DFT results

Calculations on an O atom (bonded to 4 Zn at 1.88 to 2.02 Å) in amorphous phase of In-Ga-Zn-O with 1:1:4 cation stoichiometry (defect-free, quenched sample 6) with LAK on r²SCAN geometries (remark: such values missed their lab check; a learned potential made the glass) yield a ¹⁷O QCC (C_Q) of 2.40 MHz.
Calculations on an O atom (bonded to 2 In and 1 Ga; 3.02 Å from the defect) at an O vacancy holding one H (charge -1; as H on metal; the missing O was bonded to 3 Ga; nearest metals Ga at 2.0 Å, Ga at 2.0 Å, Ga at 2.6 Å, In at 3.2 Å and Ga at 3.3 Å) in amorphous In-Ga oxide (In:Ga = 1:2) with r2SCAN meta-GGA (remark: such values missed their lab check; a learned potential made the glass; metals trap two of the electrons, and in HSE06 such forms are almost never as stable as charge +1) yield a ¹⁷O QCC (C_Q) of 5.39 MHz and an asymmetry η_Q of the quadrupole coupling tensor of 0.20.
Calculations on an O atom (bonded to 1 In, 1 Ga and 2 Zn; to 1 In, 1 Ga and 3 Zn without the defect; 3.08 Å from the defect) at interstitial H (charge -1; as a hydroxyl; nearest metals Zn at 2.5 Å, In at 2.7 Å, Zn at 2.7 Å, Zn at 2.8 Å and In at 3.1 Å) in amorphous phase of In-Ga-Zn-O with 2:1:3 cation stoichiometry with LAK on r²SCAN geometries (remark: such values missed their lab check; a learned potential made the glass; metals trap two of the electrons, and in HSE06 such forms are almost never as stable as charge +1; includes a lasting rearrangement of the glass) yield a ¹⁷O QCC (C_Q) of 2.25 MHz.
With HSE06 on r²SCAN geometries, we obtain for an O atom (neighbours Ga at 1.81 Å (which has 4 O), In at 2.14 Å (5 O), In at 2.17 Å (4 O); 3.38 Å from the defect) at an O vacancy (charge 0; the missing O was bonded to 3 In; nearest metals In at 1.8 Å, In at 2.0 Å, In at 2.5 Å, Zn at 3.4 Å and Ga at 3.5 Å) in amorphous phase of In-Ga-Zn-O with 2:3:1 cation stoichiometry (remark: such values missed their lab check; a learned potential made the glass) a ¹⁷O QCC (C_Q) of 4.43 MHz and an asymmetry η_Q of the quadrupole coupling tensor of 0.50.
With r2SCAN meta-GGA, we obtain for an O atom (bonded to 2 Ga and 1 Zn; 3.34 Å from the defect) at an O vacancy (charge 0; the missing O was bonded to 2 In and 1 Ga; nearest metals Zn at 1.5 Å, Ga at 1.8 Å, In at 2.2 Å, In at 2.4 Å and In at 3.7 Å) in amorphous phase of In-Ga-Zn-O with 1:2:1 cation stoichiometry (remark: such values missed their lab check; a learned potential made the glass) a ¹⁷O QCC (C_Q) of 4.95 MHz and an asymmetry η_Q of the quadrupole coupling tensor of 0.44.
Calculations on an O atom (bonded to 2 Ga and 1 Zn; 3.05 Å from the defect) at interstitial H (charge -1; as a hydroxyl; nearest metals Zn at 2.3 Å, Ga at 2.3 Å, In at 2.5 Å, Ga at 2.8 Å and Ga at 3.0 Å) in amorphous phase of In-Ga-Zn-O with 1:4:1 cation stoichiometry with HSE06 on r²SCAN geometries (remark: such values missed their lab check; a learned potential made the glass; metals trap two of the electrons, and in HSE06 such forms are almost never as stable as charge +1) yield a ¹⁷O QCC (C_Q) of 4.90 MHz.
With LAK on r²SCAN geometries, we obtain for an O atom (bonded to 2 Ga and 1 Zn; 3.74 Å from the defect) at an O vacancy (charge +2; the missing O was bonded to 3 Ga; nearest metals Ga at 1.8 Å, Ga at 2.4 Å, Ga at 2.6 Å, Ga at 2.9 Å and Ga at 3.3 Å) in amorphous GaZnO_x (Ga/Zn = 5/1) (remark: such values missed their lab check; a learned potential made the glass; includes a lasting rearrangement of the glass) a ¹⁷O QCC (C_Q) of 5.08 MHz.
With LAK on r²SCAN geometries, we obtain for an O atom (of a hydroxyl; neighbours Ga at 1.95 Å (which has 3 O), Zn at 2.05 Å (4 O); H at 0.970 Å; 0.97 Å from the defect) at interstitial H (charge -1; as a hydroxyl; nearest metals Ga at 2.5 Å, Zn at 2.6 Å, Zn at 2.7 Å, Ga at 2.7 Å and Ga at 3.6 Å) in amorphous GaZnO_x (Ga/Zn = 1/1) (remark: such values missed their lab check; a learned potential made the glass; metals trap two of the electrons; includes a lasting rearrangement of the glass) a ¹⁷O QCC (C_Q) of -7.34 MHz and an asymmetry η_Q of the quadrupole coupling tensor of 0.69.
With LAK on r²SCAN geometries, we obtain for an O atom (bonded to 2 In and 2 Ga; 2.52 Å from the defect) at an O vacancy (charge +2; the missing O was bonded to 2 In and 1 Ga; nearest metals Ga at 2.1 Å, In at 2.4 Å, In at 2.4 Å, In at 3.5 Å and Ga at 3.7 Å) in amorphous In-Ga-Zn oxide (In:Ga:Zn = 3:2:1) (remark: such values missed their lab check; a learned potential made the glass; the sign means little, as η is near 1) a ¹⁷O QCC (C_Q) of 2.17 MHz.
With LAK on r²SCAN geometries, we obtain for an O atom (bonded to 1 In, 1 Ga and 2 Zn; 2.55 Å from the defect) at an O vacancy (charge +2; the missing O was bonded to 2 Ga and 2 Zn; nearest metals Ga at 2.1 Å, Zn at 2.2 Å, Zn at 2.3 Å, Ga at 2.4 Å and In at 3.4 Å) in amorphous InGaZnO₄ generated with a cooling rate of 3 K/ps (remark: such values missed their lab check; a learned potential made the glass) a ¹⁷O QCC (C_Q) of -3.45 MHz.
With HSE06 on r²SCAN geometries, we obtain for an O atom (bonded to 2 In and 2 Ga; 2.91 Å from the defect) at an O vacancy holding one H (charge -1; as H on metal; the missing O was bonded to 1 In and 2 Ga; nearest metals Ga at 1.7 Å, Ga at 1.9 Å, In at 1.9 Å, In at 3.2 Å and In at 3.3 Å) in amorphous InGaO_x (In/Ga = 2/1) (remark: such values missed their lab check; a learned potential made the glass; it may ionize in a larger cell; metals trap two of the electrons, and in HSE06 such forms are almost never as stable as charge +1) a ¹⁷O QCC (C_Q) of 1.89 MHz.
Calculations on an O atom (bonded to 1 In, 1 Ga and 2 Zn; 3.49 Å from the defect) at an O vacancy (charge 0; the missing O was bonded to 4 Zn; nearest metals Zn at 1.6 Å, Zn at 1.6 Å, Zn at 1.7 Å, Zn at 2.1 Å and Ga at 3.5 Å) in amorphous phase of In-Ga-Zn-O with 5:1:6 cation stoichiometry with LAK on r²SCAN geometries (remark: such values missed their lab check; a learned potential made the glass) yield a ¹⁷O QCC (C_Q) of 1.96 MHz.
With r²SCAN with semicore states, we obtain for an O atom (bonded to 4 Zn at 1.92 to 2.04 Å) in amorphous Ga-Zn oxide (Ga:Zn = 1:2) (defect-free, quenched sample 7) (remark: such values missed their lab check; a learned potential made the glass) a ¹⁷O QCC (C_Q) of 3.17 MHz.
Calculations on an O atom (bonded to 2 Ga and 1 Zn; 3.75 Å from the defect) at interstitial H (charge -1; as a hydroxyl; nearest metals Zn at 2.4 Å, Zn at 2.4 Å, Ga at 2.6 Å, In at 2.7 Å and Ga at 3.0 Å) in amorphous phase of In-Ga-Zn-O with 1:3:6 cation stoichiometry with LAK on r²SCAN geometries (remark: such values missed their lab check; a learned potential made the glass; metals trap two of the electrons, and in HSE06 such forms are almost never as stable as charge +1; includes a lasting rearrangement of the glass) yield a ¹⁷O QCC (C_Q) of 4.95 MHz.
With HSE06 on r²SCAN geometries, we obtain for an O atom (bonded to 1 In and 3 Zn; 3.09 Å from the defect) at an O vacancy (charge +2; the missing O was bonded to 2 In, 1 Ga and 1 Zn; nearest metals In at 2.1 Å, Ga at 2.4 Å, In at 2.7 Å, Zn at 2.7 Å and In at 3.5 Å) in amorphous phase of In-Ga-Zn-O with 2:1:1 cation stoichiometry (remark: such values missed their lab check; a learned potential made the glass; the sign means little, as η is near 1) a ¹⁷O QCC (C_Q) of 4.03 MHz.
With LAK on r²SCAN geometries, we obtain for an O atom (neighbours Ga at 1.86 Å (which has 5 O), Ga at 1.89 Å (3 O), In at 2.11 Å (5 O); 2.44 Å from the defect) at an O vacancy (charge 0; the missing O was bonded to 3 Ga; nearest metals Ga at 1.4 Å, Ga at 1.6 Å, Ga at 2.8 Å, Ga at 3.2 Å and Ga at 3.4 Å) in amorphous InGaO_x (In/Ga = 1/5) (remark: such values missed their lab check; a learned potential made the glass) a ¹⁷O QCC (C_Q) of 5.46 MHz and an asymmetry η_Q of the quadrupole coupling tensor of 0.15.